θ-Al2O3 in C2/m, Hf on Al's site, on the Al site with 6 O neighbours at a mean 1.93 Å, net spin 0 μB at charge +1 and 1 μB at charge 0; r2SCAN (remark: from an extrapolated curve; such values missed their lab check); structural relaxation energy of the q = 0 state from the atomic positions of the q = +1 state 1.32 eV; S (q = 0, from the q = +1 geometry) 31